Crystal	Case	Method	Bond length d(Rh-Cl) [Å]	Distance from Rh to the nearest coordinated water oxygen [Å]	Longest Rh–OH2 bond length [Å]
aqueous-phase [RhCl(H2O)5]2+	singlet state, octahedral geometry	B3LYP-D4/C-PCM with no outer waters	2.313	2.047	2.100